the gas-phase dissociation La(SiH3)Cl2⁻ → LaCl2⁻ + SiH3 was studied in ωB97M-V//ωB97X-D3(BJ) (remark: not checked against measurements), where its 0 K dissociation energy equals 2.68 eV.
Within HSE06 on r2SCAN geometries, an O atom (bonded to 1 In and 2 Ga; 2.81 Å from the defect) at interstitial H (charge -1; as a hydroxyl; nearest metals Zn at 2.4 Å, Zn at 2.4 Å, Zn at 2.6 Å, Ga at 2.7 Å and Ga at 2.8 Å) in amorphous mixed oxide of indium, gallium and zinc in the atomic proportions 1:3:6 (remark: such values missed their lab check; a learned potential made the glass; metals trap two of the electrons, and in HSE06 such forms are almost never as stable as charge +1; includes a lasting rearrangement of the glass) is found to have a ¹⁷O quadrupolar coupling constant C_Q of 5.76 MHz.